Computed values

[DFT (LDA)] 2L-MgCl2 (antiparallel, AbC AcB → AbC BaC sliding), bottom-up stacking notation, uppercase anions (remark: not checked against measurements): 2D elastic constant C11 of one layer = 43.3 N/m, 2D elastic constant C12 of one layer = 10.0 N/m
[rev-vdW-DF2] bilayer of α-In2Se3-type In2S3, top layer fourfold side down and bottom layer fourfold side up, sliding from AcBbA BcCaB to AcBbA CaAbC stacking, compressive normal stress of 1 GPa across the layers, letters run bottom to top, capital letters denote anions (remark: not checked against measurements): 2D elastic constant C11 of one layer = 78.2 N/m, 2D elastic constant C12 of one layer = 28.0 N/m